Computed values

| Compound | Space group | Functional | Result |
|---|---|---|---|
| Ba3AsS | P21/m | r²SCAN+rVV10 | EFG tensor eigenvalue Vzz for As -5.52 ×10²¹ V/m²; EFG asymmetry (As) 0.23; magnitude of the As quadrupole coupling constant 41.5 MHz; maximum arsenic nuclear quadrupole resonance (NQR) frequency 20.9 MHz; EFG tensor eigenvalue Vzz for S -0.26 ×10²¹ V/m²; EFG asymmetry (S) 0.33 |
| BaMnN2 (barium manganese nitride) | Cmce | DFT (r2SCAN) | EFG tensor eigenvalue Vzz for Ba -12.7 ×10²¹ V/m²; EFG asymmetry (Ba) 0.97; magnitude of the Ba quadrupole coupling constant 72.7 MHz; maximum barium nuclear quadrupole resonance (NQR) frequency 41.6 MHz; EFG tensor eigenvalue Vzz for Mn 1.08 ×10²¹ V/m²; EFG asymmetry (Mn) 0.66 |
| ZnTiSb(PO4)3 | R3c | DFT (r2SCAN) | EFG tensor eigenvalue Vzz for Zn -2.76 ×10²¹ V/m²; EFG asymmetry (Zn) 0.00; magnitude of the Zn quadrupole coupling constant 8.13 MHz; maximum zinc nuclear quadrupole resonance (NQR) frequency 2.44 MHz; EFG tensor eigenvalue Vzz for Ti 1.08 ×10²¹ V/m²; EFG asymmetry (Ti) 0.00 |
| KNa2 intermetallic | P63/mmc | DFT (r2SCAN) | EFG tensor eigenvalue Vzz for K -0.07 ×10²¹ V/m²; EFG asymmetry (K) 0.00; magnitude of the K quadrupole coupling constant 0.096 MHz; maximum potassium nuclear quadrupole resonance (NQR) frequency 0.048 MHz |
| SrMgPdGa | R3m | DFT (r2SCAN) | EFG tensor eigenvalue Vzz for Ga 4.21 ×10²¹ V/m²; EFG asymmetry (Ga) 0.00; magnitude of the Ga quadrupole coupling constant 17.4 MHz; maximum gallium nuclear quadrupole resonance (NQR) frequency 8.69 MHz |
| Zr2WRu5B2 (zirconium tungsten ruthenium boride) | P4/mbm | DFT (r2SCAN) | EFG tensor eigenvalue Vzz for Zr -2.98 ×10²¹ V/m²; EFG asymmetry (Zr) 0.31; magnitude of the Zr quadrupole coupling constant 12.7 MHz; maximum zirconium nuclear quadrupole resonance (NQR) frequency 3.73 MHz; EFG tensor eigenvalue Vzz for W -1.62 ×10²¹ V/m²; EFG asymmetry (W) 0.00 |
| Co8Al | I4/mmm | DFT (r2SCAN) | EFG tensor eigenvalue Vzz for Al -0.09 ×10²¹ V/m²; EFG asymmetry (Al) 0.00; magnitude of the Al quadrupole coupling constant 0.313 MHz; maximum aluminum nuclear quadrupole resonance (NQR) frequency 0.094 MHz |
| BaAs2S4 | Cc | r²SCAN+rVV10 | EFG tensor eigenvalue Vzz for Ba 5.48 ×10²¹ V/m²; EFG asymmetry (Ba) 0.97; magnitude of the Ba quadrupole coupling constant 31.3 MHz; maximum barium nuclear quadrupole resonance (NQR) frequency 17.9 MHz |
| Cs2CuBr7 | I4/mmm | r²SCAN+rVV10 | EFG tensor eigenvalue Vzz for Cs -0.15 ×10²¹ V/m²; EFG asymmetry (Cs) 0.00; magnitude of the Cs quadrupole coupling constant 0.012 MHz; maximum cesium nuclear quadrupole resonance (NQR) frequency 0.003 MHz; EFG tensor eigenvalue Vzz for Cu -8.51 ×10²¹ V/m²; EFG asymmetry (Cu) 0.00 |
| BaLa4Se6 (barium lanthanum selenide) | Cmcm | r²SCAN+rVV10 | EFG tensor eigenvalue Vzz for Ba 8.03 ×10²¹ V/m²; EFG asymmetry (Ba) 0.37; magnitude of the Ba quadrupole coupling constant 45.8 MHz; maximum barium nuclear quadrupole resonance (NQR) frequency 23.4 MHz |
| Cu3S2F2 | P21/c | DFT (r2SCAN) | EFG tensor eigenvalue Vzz for S 9.08 ×10²¹ V/m²; EFG asymmetry (S) 0.46; magnitude of the S quadrupole coupling constant 15.2 MHz; maximum sulfur nuclear quadrupole resonance (NQR) frequency 7.88 MHz; EFG tensor eigenvalue Vzz for F 12.9 ×10²¹ V/m²; EFG asymmetry (F) 0.18 |
| C17H15BrO | P-1 | r²SCAN+rVV10 | EFG tensor eigenvalue Vzz for O -17.3 ×10²¹ V/m²; EFG asymmetry (O) 0.13; magnitude of the O quadrupole coupling constant 10.7 MHz; maximum oxygen nuclear quadrupole resonance (NQR) frequency 3.20 MHz; EFG tensor eigenvalue Vzz for Br 71.6 ×10²¹ V/m²; EFG asymmetry (Br) 0.10 |